DFT results

crystal; symmetry; method; average distance d_avg from Si to the 4 nearest atoms [Å]; average distance d_avg from Ge to the 4 nearest atoms [Å]
Y₂SiGeO₇; Cm; PBEsol; 1.646; 1.749